Simulation summary

1. o-hafnia [Pca2_1], W atom occupying a Hf lattice site, charge 0, spin 1, about C1 symmetry, nucleus: O with 1 W at 2.04 Å and 2 Hf at 2.13 to 2.14 Å, 2.04 Å from the atom with the most spin: r2SCAN on HSE06 geometries (remark: the electron may be partly the host's own) nuclear quadrupole coupling constant of ¹⁷O 2.81 MHz, net unpaired spin inside the atomic Voronoi polyhedron 0.079 electrons